Relaxed structures from a DFT study of interstitial O near the interface of orthorhombic Hf0.5Zr0.5O2(100) on amorphous Al2O3

They can include metastable forms and reference structures, such as a clean host or a free molecule. Learned potentials proposed many of the starting structures, and made any amorphous part.

A periodic cell (Al108Hf50O363Zr50), relaxed in HSE06:
571
Lattice="11.3553 11.343 0 -11.2586 11.343 0 0 0 24.4208" pbc="T T T"
O -7.685 8.183 0.116
O 3.617 8.179 0.117
O -3.771 8.682 0.104
O 7.536 8.678 0.106
O -6.82 10.783 0.093
O 4.484 10.779 0.096
O -5.046 12.943 0.1
O 6.256 12.945 0.105
O -4.143 15.314 0.061
O 7.16 15.317 0.069
O 1.386 3.402 0.167
O -2.674 6.11 0.171
O 1.446 14.743 0.181
O -6.554 15.839 0.229
O 4.751 15.843 0.234
O -2.626 17.454 0.176
O -1.23 10.079 0.386
O 10.075 10.083 0.394
O -0.167 6.466 0.514
O -9.496 11.001 0.52
O 1.81 10.995 0.516
O -2.291 13.532 0.474
O 9.012 13.531 0.479
O -0.121 17.81 0.521
Zr -4.895 11.116 0.95
Zr 6.411 11.116 0.95
Zr 4.149 6.386 1.054
Zr -9.348 12.992 1.136
Zr 1.963 12.984 1.14
Zr 4.195 17.734 1.057
Zr -2.436 4.255 1.154
Zr -0.205 8.321 1.227
Zr -2.388 15.6 1.153
Zr -0.157 19.665 1.232
Hf 1.079 5.071 1.418
Hf 1.127 16.415 1.423
Hf -3.751 7.218 1.504
Hf -8.061 9.739 1.462
Hf 3.247 9.736 1.463
Hf -1.391 11.968 1.55
Hf -5.717 14.39 1.465
Hf 5.589 14.393 1.47
Hf -3.703 18.561 1.508
Hf 9.915 11.967 1.554
O -7.48 13.176 1.803
O 3.828 13.177 1.809
O -3.15 10.966 1.959
O 8.154 10.967 1.964
O -0.656 4.053 2.077
O 1.536 8.615 2.072
O -0.608 15.395 2.077
O 1.585 19.961 2.076
O -5.377 6.192 2.239
O 5.928 6.192 2.24
O -1.854 7.932 2.416
O -1.808 19.275 2.423
O 0.415 1.15 2.49
O 2.798 5.652 2.519
O -6.221 10.224 2.462
O 5.085 10.224 2.466
O 0.463 12.494 2.489
O 2.847 16.996 2.523
O -3.951 14.763 2.565
O 7.356 14.763 2.569
O -7.452 8.011 2.735
O 3.854 8.011 2.737
O -5.205 12.568 2.708
O 6.101 12.57 2.714
O 1.627 3.409 2.787
O -2.939 5.677 2.796
O 1.673 14.754 2.796
O -2.892 17.019 2.799
O -0.753 10.302 2.869
O -0.707 21.645 2.875
O 0.383 6.42 3.094
O -4.205 8.558 3.097
O 7.101 8.557 3.102
O -8.658 10.956 3.117
O 2.647 10.96 3.113
O 0.431 17.763 3.099
O -1.863 13.129 3.203
O 9.444 13.13 3.207
O -6.376 15.303 3.213
O 4.93 15.305 3.217
Zr -2.509 9.66 3.708
Zr 8.796 9.66 3.712
Zr -6.911 11.982 3.726
Zr 4.396 11.982 3.73
Zr -0.157 2.896 3.78
Zr 2.113 7.434 3.788
Zr -0.11 14.24 3.782
Zr 2.162 18.778 3.789
Zr -4.713 5.135 3.864
Zr -4.667 16.477 3.864
Hf 3.076 4.089 4.115
Hf -1.418 6.372 4.076
Hf -5.976 8.653 4.087
Hf 5.33 8.653 4.091
Hf -10.502 10.899 4.103
Hf 0.804 10.901 4.101
Hf -3.698 13.192 4.078
Hf 7.609 13.191 4.082
Hf 3.124 15.433 4.119
Hf -1.372 17.717 4.08
O -3.57 11.124 4.629
O 7.738 11.123 4.636
O -8.064 13.373 4.63
O 3.245 13.372 4.635
O -1.284 4.345 4.668
O -5.848 6.623 4.708
O 5.458 6.622 4.709
O 0.96 8.868 4.652
O -1.237 15.69 4.669
O 1.007 20.21 4.655
O 0.157 1.287 5.123
O 2.421 5.832 5.121
O -2.082 8.106 5.083
O -6.607 10.394 5.114
O 4.698 10.394 5.118
O 0.205 12.63 5.123
O 2.468 17.175 5.123
O -2.035 19.45 5.091
O -4.315 14.883 5.184
O 6.991 14.883 5.186
O 1.324 3.55 5.41
O -3.201 5.832 5.38
O -7.742 8.126 5.383
O 3.565 8.127 5.386
O -0.919 10.372 5.442
O -5.442 12.643 5.375
O 5.865 12.642 5.382
O 1.372 14.893 5.414
O -3.154 17.177 5.383
O -0.87 21.715 5.447
O -0.166 6.581 5.806
O -4.669 8.866 5.795
O 6.637 8.866 5.801
O -9.203 11.098 5.829
O 2.104 11.098 5.83
O -2.404 13.381 5.821
O 8.903 13.38 5.824
O -6.903 15.649 5.838
O 4.404 15.648 5.842
O -0.121 17.924 5.811
Zr -2.555 4.086 6.414
Zr 4.232 6.367 6.409
Zr -0.293 8.634 6.404
Zr -4.794 10.902 6.389
Zr 6.515 10.901 6.396
Zr -9.302 13.131 6.407
Zr 2.005 13.132 6.409
Zr -2.507 15.43 6.415
Zr 4.279 17.709 6.41
Zr -0.246 19.976 6.408
Hf 0.966 5.146 6.725
Hf -3.542 7.423 6.712
Hf -8.047 9.698 6.744
Hf 3.262 9.7 6.746
Hf -1.276 11.961 6.724
Hf 10.031 11.96 6.727
Hf -5.762 14.219 6.746
Hf 5.545 14.219 6.75
Hf 1.012 16.489 6.728
Hf -3.491 18.767 6.718
O -0.724 3.996 7.308
O -5.225 6.269 7.258
O 6.08 6.273 7.261
O 1.537 8.599 7.304
O -2.99 10.832 7.312
O 8.317 10.834 7.321
O -7.475 13.069 7.306
O 3.831 13.072 7.315
O -0.676 15.335 7.306
O 1.584 19.942 7.307
O 0.46 1.116 7.728
O 2.734 5.673 7.705
O 0.508 12.459 7.729
O 2.78 17.015 7.703
O -1.779 7.955 7.755
O -6.255 10.208 7.79
O 5.053 10.209 7.797
O -3.993 14.759 7.758
O 7.315 14.757 7.758
O -1.73 19.3 7.766
O -2.856 5.675 7.987
O -7.407 7.957 8.004
O 3.9 7.96 8.008
O -0.657 10.206 8.034
O -5.115 12.497 8.037
O 6.192 12.498 8.046
O -2.808 17.02 7.99
O -0.611 21.549 8.04
O 1.614 3.394 8.057
O 1.662 14.735 8.059
O 0.388 6.304 8.447
O -4.133 8.524 8.447
O 7.175 8.525 8.456
O -8.611 10.815 8.498
O 2.697 10.819 8.502
O -1.847 13.114 8.48
O 9.461 13.117 8.483
O -6.353 15.332 8.485
O 4.956 15.331 8.49
O 0.433 17.641 8.453
Zr -0.189 2.858 9.049
Zr -4.674 5.156 9.013
Zr 2.129 7.382 9.01
Zr -6.864 11.919 9.048
Zr -4.627 16.501 9.013
Zr 2.177 18.72 9.012
Zr -2.456 9.71 9.075
Zr 8.857 9.709 9.086
Zr 4.443 11.923 9.056
Zr -0.144 14.206 9.052
Hf -1.416 6.384 9.349
Hf -10.473 10.804 9.304
Hf 0.833 10.817 9.3
Hf 3.108 3.998 9.371
Hf -5.916 8.57 9.405
Hf 5.394 8.573 9.411
Hf -3.647 13.187 9.418
Hf 7.664 13.186 9.423
Hf 3.156 15.338 9.373
Hf -1.368 17.731 9.363
O -5.914 6.535 9.831
O 5.386 6.535 9.834
O 0.956 8.814 9.928
O -8.048 13.307 9.947
O 0.995 20.145 9.93
O -1.22 4.363 9.999
O -3.584 11.163 9.974
O 7.729 11.165 9.986
O 3.263 13.309 9.966
O -1.185 15.707 9.993
O 2.461 5.731 10.238
O 2.512 17.07 10.234
O 0.213 1.188 10.294
O 0.264 12.534 10.296
O -4.234 14.928 10.34
O 7.089 14.928 10.341
O -2 8.111 10.406
O -1.958 19.459 10.424
O -3.229 5.876 10.544
O -6.557 10.327 10.506
O 4.752 10.331 10.515
O -3.191 17.227 10.547
O -0.99 10.427 10.624
O 10.322 10.427 10.638
O 1.319 3.475 10.723
O -7.771 8.054 10.663
O 3.536 8.06 10.672
O -5.512 12.683 10.715
O 5.801 12.684 10.724
O 1.359 14.818 10.718
O -4.522 8.889 11.005
O 6.781 8.89 11.018
O -0.172 6.608 11.169
O -9.188 10.917 11.196
O 2.127 10.934 11.207
O -2.37 13.358 11.156
O 8.952 13.36 11.165
O -6.89 15.577 11.228
O 4.418 15.572 11.227
O -0.141 17.954 11.185
Zr -9.379 12.892 11.531
Zr 4.109 6.274 11.639
Zr -0.247 8.746 11.639
Zr 1.924 12.907 11.552
Zr 4.15 17.616 11.641
Zr -2.674 4.151 11.651
Zr -4.794 10.852 11.698
Zr 6.524 10.853 11.705
Zr -2.645 15.501 11.651
Zr -0.194 20.086 11.659
Hf 0.805 5.05 11.888
Hf 0.842 16.383 11.9
Hf -3.436 7.407 11.956
Hf -3.379 18.753 11.975
Hf -7.917 9.524 12.125
Hf 3.392 9.538 12.121
Hf -1.264 11.942 12.165
Hf 10.059 11.942 12.182
Hf -5.932 14.067 12.221
Hf 5.377 14.073 12.23
O -5.403 6.83 12.346
O 5.904 6.835 12.351
O -0.84 15.455 12.642
O -0.849 4.12 12.656
O 2.36 5.921 12.73
O -2.873 10.666 12.699
O 8.446 10.668 12.72
O 2.405 17.28 12.716
O 1.503 8.526 12.795
O -7.845 13.321 12.765
O 3.452 13.347 12.812
O 1.55 19.872 12.8
O 0.389 1.637 12.926
O 0.409 12.954 12.915
O -4.163 14.723 12.967
O 7.157 14.713 12.958
O -2.985 5.698 13.097
O -1.636 8.064 13.104
O -0.203 10.329 13.105
O -2.954 17.044 13.102
O -1.568 19.407 13.148
O -0.142 21.69 13.12
O -6.102 9.79 13.184
O 5.192 9.8 13.198
O -5.156 12.249 13.208
O 6.156 12.248 13.214
O -7.491 7.707 13.432
O 3.818 7.701 13.437
O -3.917 8.246 13.826
O 7.385 8.258 13.834
O 1.383 15.221 13.761
O -1.874 1.965 13.907
Al -0.337 2.976 13.943
O 1.368 3.869 13.912
Al -5.678 7.798 13.894
Al 5.629 7.794 13.902
O -8.438 10.434 13.905
O 2.85 10.438 13.914
O -1.843 13.296 13.892
Al -0.307 14.309 13.919
Al 2.118 7.149 14.05
Al -2.635 9.495 14.069
Al 8.689 9.486 14.092
O -6.846 15.14 14.14
O 4.507 15.178 14.109
Al 2.15 18.475 14.072
Al 2.89 2.9 14.193
Al 1.184 9.874 14.181
Al 2.936 14.383 14.168
Al 1.248 21.246 14.2
Al -3.334 14.069 14.359
Al 7.97 14.057 14.358
O 0.316 6.365 14.459
O 0.393 17.654 14.506
Al -3.622 5.729 14.741
Al -1.144 7.323 14.707
O -5.361 6.092 14.806
O 5.943 6.075 14.807
Al -4.859 11.67 14.837
Al 6.452 11.654 14.838
Al -3.558 17.073 14.76
Al -1.031 18.672 14.759
Al -7.092 9.941 15.009
Al 4.199 9.944 15.013
Al 4.482 5.168 15.206
Al 4.542 16.53 15.22
O 1.605 8.409 15.296
O -3.531 10.541 15.25
O 7.781 10.535 15.271
O 2.842 17.183 15.342
O 1.621 19.764 15.298
O -3.213 4.127 15.411
Al 0.967 4.959 15.402
O 2.761 5.807 15.358
O -1.279 9.011 15.372
O 2.031 13.332 15.358
O -3.122 15.469 15.424
O -1.209 20.384 15.41
O -6.033 8.523 15.495
O 5.253 8.521 15.502
O 7.053 13.136 15.492
O -4.256 13.152 15.489
Al 1.111 16.179 15.451
O -0.501 3.869 15.585
O 0.732 10.915 15.632
O -10.528 10.974 15.639
O -8.911 13.442 15.557
O -0.416 15.144 15.586
O -2.381 6.578 15.729
O -2.329 17.952 15.735
O -6.242 11.317 15.804
O 5.049 11.33 15.796
O 2.414 14.628 15.963
O -8.063 9.93 16.53
O 3.209 9.975 16.549
Al -9.595 12.237 16.51
Al -0.334 9.898 16.585
Al 1.603 12.116 16.577
Al -0.236 21.303 16.591
Al -1.937 3.99 16.653
Al -1.843 15.285 16.675
Al -3.122 10.294 16.948
O 4.447 4.897 16.959
Al -5.192 8.14 17.004
Al 6.121 8.148 17.005
Al 2.212 8.639 16.956
Al 8.218 10.301 16.966
O 4.512 16.279 16.974
Al 2.258 19.979 16.954
O 1.164 5.236 17.222
Al -3.921 13.338 17.182
Al 7.383 13.333 17.185
O 1.212 16.653 17.245
O -2.222 2.327 17.272
O -3.455 8.618 17.316
O 7.853 8.629 17.334
O -2.173 13.638 17.326
O -4.646 6.461 17.444
O -1.516 10.851 17.426
O 9.82 10.902 17.445
O -4.601 17.801 17.436
Al 2.92 5.663 17.476
Al -6.964 10.997 17.493
Al 4.345 11.027 17.491
Al 2.974 17.02 17.502
O 0.475 1.387 17.75
Al -2.751 6.876 17.668
O -3.978 11.638 17.733
Al -2.687 18.22 17.66
O 3.092 7.384 17.774
O 0.714 9.164 17.814
O 7.358 11.64 17.758
O 2.849 12.077 17.811
O 0.465 12.642 17.806
O 3.154 18.742 17.79
O 0.774 20.524 17.82
O -5.949 9.428 17.936
O 5.338 9.43 17.922
O -8.469 11.971 17.86
O -4.805 14.572 17.888
O 6.501 14.574 17.877
Al -5.318 16.204 17.916
Al 5.999 16.208 17.923
O -2.311 5.078 17.989
O -2.223 16.42 17.981
Al -1.19 1.204 18.197
O -0.98 7.155 18.262
Al -1.218 12.458 18.321
O -0.938 18.528 18.277
Al 0.21 5.851 18.595
Al 0.257 17.236 18.604
O -6.204 11.654 19.011
O 5.107 11.665 18.993
Al -9.623 12.426 19.173
Al 1.693 12.458 19.193
O 3.101 5.345 19.301
Al 0.04 8.333 19.312
O 3.162 16.709 19.323
Al 0.093 19.706 19.32
Al -4.381 11.474 19.442
O 1.21 6.998 19.49
Al 6.938 11.455 19.47
O 1.265 18.374 19.5
Al -6.292 9.232 19.624
Al 4.992 9.218 19.608
O 1.67 2.841 19.749
O -3.319 6.806 19.732
O -5.409 16.282 19.682
O 5.915 16.285 19.688
O -3.274 18.148 19.73
O -1.125 2.1 19.768
O -0.459 4.728 19.776
Al 3.053 7.241 19.762
O 3.215 9.2 19.835
O -1.044 13.513 19.803
O 1.728 14.206 19.754
O -0.393 16.121 19.803
Al 3.108 18.606 19.771
O -6.3 7.495 19.879
O 4.992 7.48 19.866
O -8.069 9.217 19.861
O -2.396 11.568 19.898
Al -2.267 5.138 19.963
O -10.788 11.19 19.983
O 0.545 11.198 20.013
Al -2.206 16.502 19.963
O -1.478 8.909 20.144
O 8.794 11.511 20.053
Al 3.047 3.881 20.247
O -1.427 20.259 20.159
O -3.188 3.699 20.32
Al 6.308 6.459 20.348
O -6.81 14.177 20.342
O -3.144 15.075 20.32
Al 3.106 15.243 20.258
Al 0.071 3.191 20.408
Al -4.994 6.465 20.353
O -4.867 10.047 20.359
O 6.392 10.028 20.358
Al -6.84 12.424 20.449
Al 4.506 12.435 20.449
O -4.414 12.979 20.36
O 6.838 12.981 20.365
O 4.496 14.191 20.354
Al 0.146 14.588 20.434
O -8.513 11.893 20.516
O 2.828 11.886 20.484
Al -4.982 14.726 20.487
Al 6.323 14.732 20.5
Al 8.634 13.313 20.642
Al -2.64 13.366 20.633
Al 2.061 10.244 20.749
Al -1.038 10.589 20.668
Al 10.238 10.606 20.676
Al -9.251 10.246 20.759
O 0.819 8.946 20.975
O 0.873 20.3 20.99
Al -2.397 7.698 21.154
Al -2.354 19.05 21.153
O -1.981 5.993 21.573
O -1.94 17.35 21.583
O 3.034 7.178 21.809
O 3.088 18.528 21.815
O 2.504 4.297 21.938
O 2.559 15.653 21.948
O -3.564 8.714 22.039
O 7.736 8.721 22.039
O -6.267 11.649 21.964
O 5.046 11.646 21.972
O 0.204 2.759 22.121
O -4.887 6.263 22.091
Al -4.992 10.314 22.113
Al 6.316 10.299 22.114
O 0.274 14.126 22.139
O -4.846 17.604 22.086
O -5.015 14.863 22.298
O 6.29 14.872 22.307
O 0.47 6.359 22.45
Al 0.273 8.115 22.414
O -8.524 10.106 22.429
O 2.787 10.102 22.416
O -1.036 10.576 22.416
O 10.289 10.577 22.428
O -2.512 13.414 22.401
O 8.782 13.411 22.408
Al 0.314 19.471 22.422
O 0.515 17.714 22.456
Al 2.129 5.905 22.65
O -6.008 8.904 22.554
O 5.295 8.894 22.564
Al 2.175 17.263 22.655
Al -7.71 8.564 22.809
Al 3.593 8.557 22.809
Al 1.779 2.984 22.918
O -1.439 7.99 22.899
Al 1.847 14.338 22.932
O -1.397 19.342 22.912
Al -4.714 7.79 23.116
Al 6.592 7.785 23.118
Al -7.623 11.491 23.115
Al 3.688 11.487 23.113
Al -1.245 6.002 23.299
Al -1.198 17.354 23.305
Al -1.128 2.474 23.424
Al -2.467 9.584 23.411
Al 8.84 9.586 23.418
O -3.885 10.873 23.396
O 7.417 10.869 23.404
O 2.779 12.949 23.393
O -8.535 12.952 23.393
Al -3.945 13.843 23.415
Al -1.068 13.824 23.423
Al 7.355 13.847 23.421
Al -5.199 16.327 23.414
Al 6.108 16.334 23.422
O -1.27 4.227 23.786
O 0.808 8.948 23.833
Al 0.235 10.684 23.826
O -1.219 15.576 23.788
O 0.856 20.292 23.846
Al 0.286 22.029 23.832
O -0.174 1.104 24.243
O -0.125 12.444 24.236
O -5.382 6.696 24.344
O 5.927 6.688 24.343
O 2.428 5.832 24.376
O 2.473 17.181 24.382
